Bi₂Pt₂O₇ pyrochlore, point defect As_{Bi}, on 1 of 8 sublattice sites / WC (remark: doubtful: it includes the strain energy of another functional's geometry) / energy of substitution 1.59 eV
cubic Ba₂CdPoO₆ (No. 225), point defect F_{O}, on 1 of 24 sublattice sites / r2SCAN (remark: doubtful) / energy of substitution -1.97 eV
tetragonal Ba₂CuZnO₄ (No. 123), point defect Li_{Cu}, on 1 of 4 sublattice sites / r2SCAN+SOC / energy of substitution -2.09 eV
stibnite Sb₂S₃ (No. 62), point defect Hg_{Sb} (3-fold site), on 1 of 16 sublattice sites / PET-OMat-S+D3(BJ) (machine-learned potential) / energy of substitution 1.01 eV